At the binary-encounter-Bethe (BEB) theory on Hartree-Fock orbitals with an ωB97M-V threshold level, gaseous CrCl3 (name: chromium trichloride) (remark: not checked against measurements; its ionization threshold is unsure) shows a Maxwellian electron-impact ionization rate coefficient at Te = 2 eV of 1.7e-16 m³/s and a Maxwellian electron-impact ionization rate coefficient at Te = 3 eV of 1.8e-15 m³/s.
According to binary-encounter-Bethe (BEB) theory on G0W0 levels//ωB97X-D3(BJ), gaseous CHI (name: iodomethylene) (remark: not checked against measurements; a ground state's spin is unsure) has a Maxwellian electron-impact ionization rate coefficient at Te = 2 eV of 3.7e-16 m³/s, a Maxwellian electron-impact ionization rate coefficient at Te = 3 eV of 2.6e-15 m³/s, a Maxwellian electron-impact ionization rate coefficient at Te = 5 eV of 1.5e-14 m³/s and a Maxwellian electron-impact ionization rate coefficient at Te = 10 eV of 6.7e-14 m³/s.